Simulation summary

Compound, Space group, Case, Theory, Remark, Result
CH3CH2O on the (0001) surface of ruthenium precovered with 2.0 CH2CHCHCH2 species per nm², -, cell cross-section 1.02 nm^2, optB88-vdW//rev-vdW-DF2, the same calculation in rev-vdW-DF2 missed its lab check on clean surfaces, "formation energy taking CH4(g), H2O(g) and H2(g) as reference states 0.73 eV; shift in adsorption energy vs. the clean surface (positive if weaker) 0.11 eV"
gaseous (CF3)2CHOH, -, name: hexafluoroisopropanol, binary-encounter-Bethe (BEB) theory on G0W0 levels//ωB97X-D3(BJ), not checked against measurements, total electron impact ionisation cross-section at 15 eV 0.158 Å²; total electron impact ionisation cross-section at 20 eV 1.56 Å²; total electron impact ionisation cross-section at 30 eV 5.54 Å²; total electron impact ionisation cross-section at 50 eV 10.3 Å²; total electron impact ionisation cross-section at 70 eV 12.4 Å²; total electron impact ionisation cross-section at 100 eV 13.4 Å²
hexagonal La2O3, P-3m1, "Hf on La's site next to Sr on La's site, charge +1, spin 1/2, about C1 symmetry, nucleus: O with 1 O at 2.42 Å and 5 La at 2.66 to 2.81 Å, with the most spin", HSE06, "a lower, rearranged state exists", p contribution to the site's PAW-sphere spin magnetisation 0.611 electrons
α-cristobalite SiO2(101) surface with 4.9 single silanol groups per nm², -, "P atom (in C2H6O3P; bonded to 3 O, and to O of the surface) of the adsorbed product of the step O-H* + PO(OMe)3 → O-PO(OMe)2* + MeOH, at a coverage of 0.61/nm²", r2SCAN on r2SCAN+rVV10 geometries, the product may have lower forms, "Bader charge on P in the ground state 3.75 e; final-state Bader charge of P, including the core-hole charge 3.54 e; screening electrons gained by the adsorbate with the core hole (Bader count, which overstates charge transfer) 0.33"
C_i near the Al2O3/4H-SiC(0001) interface, -, "2.8 Å into the amorphous Al2O3 from interface 1, the Si face, (0001), of 4H-SiC against Al2O3, bonded to 1 Al + 2 O at charge +2, bonded to 2 Al + 1 H + 1 O at charge -2, Fermi level at the VBM of 4H-SiC, against graphite", HISS, one site in one model; its depth differs with its charge; not checked against measurements, formation energy (q = +2) 1.35 eV
"fluorinated monoclinic ZrO2(-111), with 18.0 F per nm²", -, "band of the antisymmetric Zr-F stretch of F bonded to three Zr (mixed with the Zr-F stretch of F bonded to two Zr; one mode per cell), 1.3 nm² cell", PBEsol, -, avg. bond length (stretching bonds) 2.080 Å
monolayer AgScP2S6 in the CuInP2S6 structure, -, "upward-pointing dipole, relaxed from a polar starting structure", LDA, the same calculation in r2SCAN+rVV10 missed its lab check; it has no polar well, mobile-ion displacement above the layer middle 0.001 Å
reaction Mo((CH3)3CN)2(N(CH3)2)2* → Mo((CH3)3CN)(N(CH3)2)2* + (CH3)3CN* on Si-terminated Mo3Si(110), -, -, harmonic transition-state theory on RPBE//rev-vdW-DF2, "the barrier may be far too high, as the path may not begin at the reactant's lowest pose; the reactant is unbound in this method, so this means little", log10 k_fwd (s⁻¹) at 200 °C -3.0; log10 k_fwd (s⁻¹) at 300 °C -0.4; log10 k_fwd (s⁻¹) at 400 °C 1.5
amorphous In-Zn oxide (In:Zn = 1:3), -, "O atom (bonded to 1 In and 3 Zn; 2.96 Å from the defect) at an O vacancy holding one H (charge +1; as H on metal; the missing O was bonded to 1 In and 3 Zn; nearest metals Zn at 1.8 Å, In at 2.1 Å, Zn at 2.5 Å, Zn at 2.6 Å and Zn at 2.9 Å)", r2SCAN, such values missed their lab check; a learned potential made the glass, electric quadrupole coupling constant C_Q of the O-17 nucleus 3.98 MHz; asymmetry ηQ of the quadrupole coupling tensor 0.73
amorphous Si3N4 surface terminated with 4.3 NH2 and 4.3 NH groups per nm², -, "band of the rock of NH2 bonded to Si (the lower in wavenumber of 2 such; one mode per cell) at the reacting site after the step N-H* + HfCl4 → N-HfCl3* + HCl, supercell cross-section 1.2 nm²", r2SCAN+rVV10, "not checked against measurements; one small patch, and a learned potential made the glass; the product may have lower forms", IR intensity per cell with the field normal to the surface 0.9 km/mol
vacant O site near the boundary between non-crystalline HfO2 and non-crystalline Al2O3, -, "site with 1 Al and 2 Hf neighbors in amorphous HfO2, 0.9 Å away from interface 1", r2SCAN, one site in one model; the defect moves or rebonds away from this site; not converged with the cell's size; a lower structure may be missing; the same calculation in HSE06 missed its lab check, "trap energy ET − EV for the +2/0 transition, with respect to the a-HfO2 valence band 3.28 eV"
bare Cu(100), -, "C atom (in C6H5CoO; bonded to H, 2 C and Co; one of 5 alike) of the adsorbed product of the step CoCp(CO)2 → Co(C5H5)(CO)* + CO*, coverage 0.99 per nm²", r2SCAN+rVV10, the product may have lower forms, C-H bond distance 1.08 Å; shortest C–C bond length 1.42 Å; longest C-C bond distance 1.43 Å; C-Co bond distance 2.04 Å; Δz above the uppermost heavy atom of the adsorbate-free surface 3.9 Å
reaction 1.362 W(s) + HCHO(g) → 0.02128 W17O47(s) + WC(s) + H2(g), -, -, RPBE//rev-vdW-DF2, not checked against measurements, "electronic energy change of the reaction, ΔE -1.68 eV; free energy change of the reaction at 200 °C, 1 bar of each gas -1.52 eV; free energy change of the reaction at 300 °C, 1 bar of each gas -1.45 eV; free energy change of the reaction at 400 °C, 1 bar of each gas -1.39 eV"
amorphous In-Ga-Zn oxide (In:Ga:Zn = 2:3:1), -, "O atom (bonded to 3 Ga at 1.86 to 1.93 Å), defect-free, quenched sample 4", HSE06 on r2SCAN geometries, such values missed their lab check; a learned potential made the glass, electric quadrupole coupling constant C_Q of the O-17 nucleus 6.07 MHz
amorphous indium-zinc oxide (5:1 In:Zn), -, metal with the most spin at an O vacancy holding one H (charge 0; with one electron trapped on metals), LAK on r2SCAN geometries, not checked against measurements; a learned potential made the glass; the isotropic part lacks core polarization; such forms are almost never the stable ones; most sites may ionize in a larger cell; some sites ionize in HSE06; some sites have a separate and much higher structure than the next lower charge's, "isotropic ¹¹⁵In hfcc, mean across 7 sites where it is In 2939 MHz; ¹¹⁵In contact hyperfine constant (min over sites where that atom is In, N = 7) 1184 MHz; A_iso(¹¹⁵In) (max. of 7 sites where that metal is In) 4354 MHz; scatter (1σ) of the isotropic ¹¹⁵In hyperfine coupling over 7 sites where that is In 1192 MHz"
the gas-phase silylation Cu(dmap)2 + SiH2Cl2 → Cu(SiHCl2)(dmap) + Hdmap, -, "Hdmap: 1-dimethylamino-2-propanol, dmap: 1-dimethylamino-2-propoxide", transition-state theory with Eckart tunneling on ωB97M-V//ωB97X-D3(BJ), not checked against measurements, log10(k∞/k_coll) at 100 °C -13.4; log10(k∞/k_coll) at 200 °C -12.0; log10(k∞/k_coll) at 300 °C -11.1; log10(k∞/k_coll) at 400 °C -10.4
quartz-type GeO2, -, "Y–N complex (Y_Ge–N_O), charge +1, spin 1/2, about C1 symmetry, nucleus: Y with 5 O at 2.05 to 2.81 Å and 1 N at 2.37 Å, part of the defect, 2.37 Å from the atom with the most spin", PBEsol on HSE06 geometries, "a lower, rearranged state exists; the isotropic part lacks core polarization", ⁸⁹Y isotropic hyperfine coupling constant 5.33 MHz; axial component b of the ⁸⁹Y hyperfine tensor (where A∥ = a + 2b) -0.85 MHz
"aqueous cleavage of the Si-H bond of Si-H at a corner of a ten-atom cage cut from silicon and capped with H, as on a (111) face (a cluster model of silicon) by water (helped by H3PO4)", -, "3 extra explicit H2O, [etchant] = 1 M, associative pathway", r2SCAN-D4/SMD//B3LYP-D4, this method missed its lab check, G(reactant complex) − G(separated reactants) at 25 °C 24.9 kJ mol⁻¹; free energy of the adduct intermediate relative to the isolated reactants at 25 °C 134.5 kJ mol⁻¹; G(TS2) − G(separated reactants) for Si–H cleavage with 2 H transfers at 25 °C 132.2 kJ mol⁻¹; Gibbs free energy change from the separated reactants to the product complex at 25 °C -19.6 kJ mol⁻¹
AlSb, -, "Na-for-Al substitution, N_defect = 1e20 cm^-3, charge state -2, free-carrier scattering omitted", r2SCAN + T-matrix and Boltzmann transport, this method missed its lab check on dopants that give free carriers, "average phonon-defect relaxation rate 1/τ at 0.5 THz, mass mismatch only 7.3e-05 ns⁻¹; average phonon-defect relaxation rate 1/τ at 1 THz, mass mismatch only 0.0014 ns⁻¹; average phonon-defect relaxation rate 1/τ at 1.5 THz, mass mismatch only 0.014 ns⁻¹; average phonon-defect relaxation rate 1/τ at 2 THz, mass mismatch only 0.078 ns⁻¹; average phonon-defect relaxation rate 1/τ at 3 THz, mass mismatch only 0.099 ns⁻¹"
"the first transition state in the aqueous cleavage of the Si-Si bond of SiF-Si at a corner of a ten-atom cage cut from silicon and capped with H, as on a (111) face (a cluster model of silicon) by NH2O⁻", -, "3 further explicit waters, etchant at 1 mol/L, associative path; at this point: Si-O forms", B3LYP-D4/C-PCM, -, length of the Si–Si bond to the leaving group 2.343 Å; imaginary-mode frequency νi (magnitude) 56 cm-1; forming Si–O bond distance 2.876 Å; attack angle relative to the bond to the leaving group 80 degrees
a regular Al-O bond near the interface of amorphous Al2O3 on monolayer MoS2, -, "2.1 Å into the amorphous Al2O3 from interface 1, total charge 0, reaction: among the atoms of Al-O + HF, a step that breaks Al-O, Al-O, Al-O and O-H and forms Al-O, Al-O and O-H", r2SCAN+rVV10 + transition-state theory with a kT/h prefactor, one path at one site in one model; a more direct path may be much lower; may include a change elsewhere in the stack; not checked against measurements, base-10 logarithm of the zero-point-corrected forward rate in s⁻¹ at 125 °C 7.5; base-10 logarithm of the zero-point-corrected forward rate in s⁻¹ at 400 °C 10.0; zero-point-corrected log10 of the reverse reaction rate in s⁻¹ at 125 °C 3.6; zero-point-corrected log10 of the reverse reaction rate in s⁻¹ at 400 °C 7.6
sapphire (Al2O3), -, "Mo interstitial defect, spin state with total moment 1 μB for defect charge +1 and 0 μB for defect charge 0", HSE06, such energies were too low in their lab check, "Eem for electron capture at q = +1 (vertical, if radiative) 1.02 eV; vertical optical transition energy for electron ionization at q = 0 3.23 eV; vertical transition energy for radiative hole capture, initial charge state 0 4.88 eV; vertical optical transition energy for hole ionization at q = +1 7.10 eV"
"Zn_Ni in NiAl(100) (Al-terminated, site depth 4.3 Å)", -, -, r2SCAN+rVV10 on rescaled rev-vdW-DF2 geometries, the same calculation in rev-vdW-DF2 missed its lab check on pure metals; the clean slab may be magnetic, substitution energy of Zn for Ni relative to solid Zn and ferromagnetic bulk Ni 1.57 eV
NH2 adsorbed on single-layer MoSe2 without a substrate, -, "non-dissociative adsorption, θ = 0.66 nm⁻²", HSE06-D3//r2SCAN+rVV10, not checked against measurements, adsorption energy E_ads (negative = exothermic) -0.23 eV
Si–Ge bond oxidation in SiH2(GeH3)-GeH3 (SiGe model cluster) by aqueous HO2⁻, -, "reactants plus 2 explicit H2O, etchant conc. 1 M, multistep oxidative route", PBE0-D3(BJ)/SMD//B3LYP-D4, this method missed its lab check; ωB97M-V's barriers for Ge and SiGe are far above those from measured etch rates, "free energy of activation ΔG_act (25 °C, max. rise from reactants or any prior minimum) 46.8 kJ mol⁻¹; base-10 logarithm of the per-bond Eyring rate in s⁻¹ at 25 °C and an etchant concentration of 1 mol L⁻¹ 4.6"
reaction Zr(CH3O)(MeCp)2(CH3)(g) + 2 SiH3N(CH3)2(g) → ZrSi2(s) + MeCpH(g) + cyclo[C(CH2)CHCHCHCH](g) + 2 CH3NCH2(g) + 1/2 C2H4(g) + HCHO(g) + 5 H2(g), -, MeCpH: 1-methylcyclopentadiene, rev-vdW-DF2, "this method missed its lab check, putting depositions too far uphill", "electronic energy change of the reaction, ΔE 7.18 eV; free energy change of the reaction at 200 °C, 1 bar of each gas 1.60 eV; free energy change of the reaction at 300 °C, 1 bar of each gas 0.62 eV; free energy change of the reaction at 400 °C, 1 bar of each gas -0.36 eV"
bare Ta(110), -, "Cl atom (bonded to Mo, and to 3 Ta of the surface; one of 4 alike) of intact adsorbed MoCl5, coverage 0.81 per nm²", r2SCAN ΔSCF on r2SCAN+rVV10 geometries, "its lab check passed, but had no case like this; at best metastable, as a reacted form is lower", "Cl 2p3/2 core-level binding energy (CLBE, Fermi-level reference, aligned to one measured peak) 199.98 eV"
InP, "F-43m, No. 216", "Be interstitial at the P-core 30° Shockley partial dislocation, Burgers vector 1/6⟨112⟩, line along ⟨110⟩, glide plane (111), core structure: glide set, with its core atoms paired along the line, one defect per 16.7 Å of line", HSE06 on r2SCAN geometries, the same calculation in r2SCAN missed its lab check in Si, binding energy to the dislocation (positive = attractive) at a Fermi level 0.55 eV above the VBM 1.31 eV; binding energy to the dislocation (positive = attractive) at a Fermi level 1.29 eV above the VBM 2.79 eV
Si dangling bond (backed by two Si and one O) with added H near the interface of SiO2 on Si(001) under 1.5% biaxial tension, -, 0.8 angstroms inside the silicon from interface 2, r2SCAN, one site in one model; shallow levels aren't counted; a lower structure may be missing, stable charge state throughout the Si band gap 0.00 e
ordered Hf0.5Zr0.5O2, "Pc, No. 7", "H–Mg complex (H_i–Mg_Hf), spin state with total moment 1 μB for defect charge -2 and 0 μB for defect charge -3", r2SCAN, one charge is never the lowest (negative U); the pair isn't bound at some charges; such energies were too low in their lab check, vertical optical transition energy for electron ionization at q = -3 4.02 eV
gaseous NiS, -, name: nickel monosulfide, G0W0@ωB97X-D3(BJ)//ωB97X-D3(BJ), not checked against measurements, "BE of occupied level 7 (levels counted from the highest, degeneracies grouped) 10.2 eV; BE of occupied level 8 (levels counted from the highest, degeneracies grouped) 11.1 eV; BE of occupied level 9 (levels counted from the highest, degeneracies grouped) 11.4 eV; BE of occupied level 10 (levels counted from the highest, degeneracies grouped) 11.8 eV; BE of occupied level 11 (levels counted from the highest, degeneracies grouped) 12.0 eV; BE of occupied level 12 (levels counted from the highest, degeneracies grouped) 19.6 eV"
the reaction RhH(PF3)4(g) + 9/2 O3(g) → Rh(s) + 4 POF3(g) + 9/2 O2(g) + 1/2 H2O(g), -, -, r2SCAN+rVV10//rev-vdW-DF2, "this method missed its lab check, putting depositions too far uphill", "electronic energy change of the reaction, ΔE -19.09 eV; free energy change of the reaction at 200 °C, 1 bar of each gas -21.22 eV; free energy change of the reaction at 300 °C, 1 bar of each gas -21.68 eV; free energy change of the reaction at 400 °C, 1 bar of each gas -22.12 eV"